Simulation summary

Calculations on antisite disorder in Ni3Al (Pm-3m) (long-range order parameter 0.49, where 1 is ordered and 0 random, begun with parallel moments) with GGA-PBEsol yield a minimum interatomic distance r_min for Al-Al pairs of 2.52 Å, a closest Al···Ni contact of 2.32 Å and a minimum interatomic distance r_min for Ni-Ni pairs of 2.39 Å.